First-principles data

CsRbAg2HfSe4 [P2], neutral V_Ag (site 1 of 2), 36-atom supercell, referenced to the pure elements by LDA (remark: doubtful: it includes the strain energy of another functional's geometry) -> ΔEf 1.32 eV
WMo3S7Se [Cm], neutral Se-on-S antisite (site 7 of 7), 24-atom cell, from the pure elements by rev-vdW-DF2 -> ΔEf 0.60 eV
ScInN2 [Pmmm], neutral V_N (next to 2 In and 4 Sc), 24-atom supercell, referenced to the pure elements by PBEsol -> ΔEf 2.73 eV
WMo2Se3Te3, neutral Te-on-Se antisite (next to 3 Mo) in a sheet, 27-atom cell, from the pure elements by PET-MAD-S 1.6 (machine-learned potential) -> ΔEf 0.64 eV
Zr6InAl [Pm-3], neutral Al_In, 32-atom supercell, referenced to the pure elements by rMS-RPBEl (remark: doubtful: it includes the strain energy of another functional's geometry) -> ΔEf 0.12 eV
Zr4TiNbN6 [P3m1], neutral V_Ti, 48-atom supercell, referenced to the pure elements by HSE06 (remark: doubtful: it includes the strain energy of another functional's geometry) -> ΔEf 2.71 eV
Sc3Pt2Ag3 [P31m], neutral Ag_Pt, 24-atom supercell, referenced to the pure elements by HSE06 (remark: doubtful: it includes the strain energy of another functional's geometry) -> ΔEf 2.25 eV
BaMg6Sn2 [P4/mmm], neutral Sn vacancy, 36-atom cell, from the pure elements by r2SCAN+SOC -> ΔEf 1.59 eV